{"compound": "hydroxylated m-HfO2(001) with 7.6 bridging OH/nm²", "system": "band of the O-H stretch of hydrogen-bonded OH bonded to two Hf (the higher in wavenumber of 2 such; one mode per cell) at the reacting site after the step O-H* + SiMe3(NMe2) → O-SiMe3* + HNMe2, cell area 1.1 nm²", "method": "rev-vdW-DF2", "remark": "such values missed their lab check in r2SCAN+rVV10; the product may have lower forms", "harmonic frequency ω [1/cm]": 3144}
{"compound": "gaseous BH(OH)", "system": "name: hydrido(hydroxo)boron", "method": "ωB97X-D3(BJ)", "harmonic normal-mode frequency no. 1 of 6 counted from the lowest [1/cm]": 743, "harmonic normal-mode frequency no. 2 of 6 counted from the lowest [1/cm]": 872, "harmonic normal-mode frequency no. 3 of 6 counted from the lowest [1/cm]": 1097, "harmonic normal-mode frequency no. 4 of 6 counted from the lowest [1/cm]": 1355, "harmonic normal-mode frequency no. 5 of 6 counted from the lowest [1/cm]": 2584, "harmonic normal-mode frequency no. 6 of 6 counted from the lowest [1/cm]": 3870}
{"compound": "β-Si3N4(0001) with 6.0 NH2 and 6.0 NH per nm²", "system": "band of the rock of CH3 bonded to C (mixed with the rock of CH3 bonded to N; C-C stretch of CH3 bonded to C; the highest in wavenumber of 3 such; 2 modes per cell) at the reacting site after the step N-H* + Hf(NEtMe)4 → N-Hf(NEtMe)3* + HNEtMe, 1.5 nm² cell", "method": "PBEsol", "remark": "such values missed their lab check in r2SCAN+rVV10; the product may have lower forms", "mean harmonic wavenumber weighted by IR intensity [1/cm]": 1042}
{"compound": "a-SiO2 with 4.1 surface OH sites per nm²", "system": "band of the rock of CH3 bonded to O (4 modes per cell) at the reacting site after the step O-H* + Si(nPr)(OMe)3 → O-Si(nPr)(OMe)2* + MeOH, cell area 1.5 nm²", "method": "PBEsol", "remark": "such values missed their lab check in r2SCAN+rVV10; one small patch, and a learned potential made the glass; the product may have lower forms", "mean harmonic wavenumber weighted by IR intensity [1/cm]": 1151}
{"compound": "GaN", "system": "B_Ga defect, charge 0, C3v symmetry, local vibrational mode: the highest of 4, 2-fold degenerate", "method": "RPBE at r2SCAN's lattice", "remark": "may lie within the host's longitudinal optical band", "harmonic frequency ω [1/cm]": 758}
{"compound": "Si", "system": "C_Si–N_Si, charge -1, C3v symmetry, local vibrational mode: the 2nd highest of 2, 2-fold degenerate", "method": "r²SCAN", "harmonic frequency ω [1/cm]": 683, "harmonic frequency calculated in the 64-atom host supercell with one k-point [1/cm]": 672, "ν̃_harm (¹⁴N → ¹⁵N at the defect's N) [1/cm]": 665}
{"compound": "β-Ga2O3", "space_group": "C2/m", "system": "Si_Ga–H_i, charge 0, at a 4-fold site of Ga, C1 symmetry, local vibrational mode: the 2nd highest of 5", "method": "PBEsol at r2SCAN's lattice", "harmonic frequency ω [1/cm]": 1542}
{"compound": "Si0.5Ge0.5(100)-(2×1), with one H on each dimer atom", "system": "band of the antisymmetric Hf-Cl stretch of Cl bonded to Hf (2 modes per cell) at the reacting site after the step Si-H* + HfCl4 → Si-HfCl3* + HCl, 1.2 nm² cell", "method": "r2SCAN+rVV10", "remark": "one random arrangement of the alloy; the product may have lower forms", "mean harmonic wavenumber weighted by IR intensity [1/cm]": 395, "harmonic frequency of the deuterated isotopologue (D replacing H) [1/cm]": 395}
{"compound": "α-Al2O3", "space_group": "R-3c", "system": "C on Al's site next to Cl on O's site, charge +2, C1 symmetry, local vibrational mode: the highest of 3, mainly a stretch of O-C", "method": "PBEsol at r2SCAN's lattice", "remark": "its lab check passed, but had no case like this", "harmonic frequency ω [1/cm]": 1461}
{"compound": "gaseous AlCl3⁺", "system": "doublet, cation of: aluminium trichloride", "method": "ωB97X-D3(BJ)", "harmonic normal-mode frequency no. 1 of 6 counted from the lowest [1/cm]": 112, "harmonic normal-mode frequency no. 2 of 6 counted from the lowest [1/cm]": 149, "harmonic normal-mode frequency no. 3 of 6 counted from the lowest [1/cm]": 195, "harmonic normal-mode frequency no. 4 of 6 counted from the lowest [1/cm]": 396, "harmonic normal-mode frequency no. 5 of 6 counted from the lowest [1/cm]": 402, "harmonic normal-mode frequency no. 6 of 6 counted from the lowest [1/cm]": 748}
{"compound": "AlN(0001) surface with 75% of the surface Al sites terminated by NH2 and 25% by NH3", "system": "band of the antisymmetric N-H stretch of hydrogen-bonded NH3 bonded to Al (3 modes per cell), cell area 1.0 nm²", "method": "PBEsol", "remark": "the slab has an unscreened polarization field", "mean harmonic wavenumber weighted by IR intensity [1/cm]": 3155}
{"compound": "Si0.25Ge0.75(001)-(2×1) with all other surface sites capped by H", "system": "band of the rock of SiH3 bonded to Si (mixed with the motion of the slab's own bonds; 4 modes per cell) at the reacting site after the step Si2H6(g) → SiH3* + SiH3* (at the two atoms of one dimer (bare Si and bare Si)), cell area 2.5 nm²", "method": "PBEsol", "remark": "the product may have lower forms", "mean harmonic wavenumber weighted by IR intensity [1/cm]": 486}